GeK2MgSe4, (100)-oriented film, about 12 Å thick (on the ordered crystal's own axes) / HLE17 / ionization potential: 7.04 eV
CuSO4, sheet / HISS / ionization potential: 9.89 eV
CdZn2O3 (space group I-4m2), (100) surface, 9.9 Å film / r2SCAN+D4 / ionization potential: 5.80 eV
BaCaPb (space group Pnma, No. 62), (001) slab, 9.6 Å film / HSE / ionization potential: 2.48 eV
Bi2Sb2Sc2Te9, neutral Va_{Te} defect (site 3 of 9) in a sheet, 30-atom cell / HSE (remark: doubtful) / ionization potential: 4.89 eV
strontium iron niobate (space group P2_1/c, No. 14), (010) slab, 11.1 Å film / GAM (remark: not the ground state) / ionization potential: 5.06 eV
Au2KTe2Tl (space group P-3m1, No. 164), (11-20) slab, 7.0 Å film / HSE / ionization potential: 4.85 eV
MgCoO3 (space group R-3), (0001) surface, 18.0 Å film / HSE / ionization potential: 9.02 eV
aluminium monoselenide (space group P6_3mc, No. 186), 2D sheet, 1 layer / DFT-LDA / ionization potential: 6.08 eV
ordered Hg0.75Zn0.25S (space group Cm, No. 8), (010) slab, 6.1 Å film / HSE / ionization potential: 6.23 eV
Be3N2 (space group P63/mmc), (10-10) surface, 4.9 Å film / N12-SX / ionization potential: 5.59 eV
ordered GeS0.4Se0.2Te0.4 (space group Cm, No. 8), (010) slab, 4.0 Å film / r²SCAN / ionization potential: 5.12 eV